First-principles data

Crystal; Space group; Theory; 400–700 nm absorption cross section per volume of a sphere in water in the small-particle limit [μm²/μm³]; 700–1350 nm absorption cross section per volume of a sphere in water in the small-particle limit [μm²/μm³]
tetragonal ErZrSb; I4/mmm, #139; DFT (r2SCAN); 16; 8.0